Calculations on cubic RuAl(111) with a cubic SrPd₂(111) overlayer with r2SCAN+rVV10 yield an ideal work of separation (W_sep) of 2.71 J/m2, a shortest interatomic distance across the interface of 2.42 angstrom and a work function of SrPd₂ minus that of RuAl of -1.54 eV.
Calculations on the YH₂/F-terminated diamond(111) interface with r2SCAN with HSE06 band edges (remark: this method failed its lab check) yield a Schottky barrier Φ_n of 0.23 eV and a Schottky barrier Φ_p of 5.07 eV.
With r2SCAN, we obtain for α-FeSi2 on AlN(10-10) an interfacial energy per unit area (γ_int) of 2.53 J/m2.
With r2SCAN, we obtain for NiSi₀.₅Ge₀.₅(10-1)/Si₀.₅Ge₀.₅(111), Cl interstitial at the interface (0.94×10¹⁴ per cm²) (remark: the Fermi level reaches a band edge; an idealized interface; this method failed its lab check) a change in n-type Schottky barrier height (doped − undoped) of 0.11 eV.
With r2SCAN+rVV10, we obtain for SnSe(111) [Cmcm] with a trigonal Ta₂N(11-2-1) overlayer (remark: this method failed a lab check: work of separation) an ideal work of separation (W_sep) of 2.01 J/m2.
Calculations on the HfPt₃/AlN(0001) interface with r2SCAN yield an interfacial energy per unit area (γ_int) of 2.01 J/m2.
With r2SCAN, we obtain for the PdGa₅/CdS(0001) interface an interfacial energy per unit area (γ_int) of 0.15 J/m2.
Calculations on a film of crystalline AgTa on a-ZrO₂, interfacial oxygen 7 nm⁻² with r2SCAN with HSE06 band edges (remark: a learned potential made the glass; doubtful) yield a Schottky barrier Φ_p of 3.729 eV.
With dielectric-dependent PBE0, we obtain for the a-La₂Si₂O₇/1L-WSe₂ insulator-semiconductor interface (remark: a learned potential made the glass; this method failed its lab check) a computed band gap of the dielectric of 6.751 eV.
Calculations on the tetragonal CdSiAs₂(110)/trigonal BaMg₂P₂(10-11) interface with r2SCAN+rVV10 with HSE06 band edges yield a valence band lineup (CdSiAs₂ measured from BaMg₂P₂) of 0.34 eV and a conduction band lineup (CdSiAs₂ measured from BaMg₂P₂) of 0.03 eV.
With r2SCAN+rVV10, we obtain for GaSe(0001) [P-6m2] with a cubic C(111) overlayer a shortest interatomic distance across the interface of 2.39 angstrom.
With r2SCAN+rVV10, we obtain for Ta(110) on CaO(110) (rock salt structure) an interfacial separation of 2.35 angstrom.
With r2SCAN with HSE06 band edges, we obtain for the Y₅Ge₃/4H-SiC(000-1) interface (remark: this method failed its lab check) a Schottky barrier Φ_n of 2.32 eV and a Schottky barrier Φ_p of 0.81 eV.
Calculations on rhombohedral PdCoO₂(01-12) with a cubic LaSb(100) overlayer with r2SCAN+rVV10 yield an ideal work of separation (W_sep) of 1.63 J/m2, a shortest interatomic distance across the interface of 2.19 angstrom and a work function of LaSb minus that of PdCoO₂ of -1.19 eV.
With r2SCAN+rVV10, we obtain for cubic RuAl(110) with an orthorhombic ZrO₂(110) overlayer (remark: this method missed its lab check) a static dielectric constant κ of the film's parent bulk crystal perpendicular to the interface of 24.4 and an optical dielectric constant of the film's bulk crystal along the film normal of 5.11.
With r2SCAN+rVV10, we obtain for hexagonal BN(0001) with a cubic Rh(110) overlayer (remark: this method failed a lab check: work of separation) an ideal work of separation (W_sep) of 0.99 J/m2.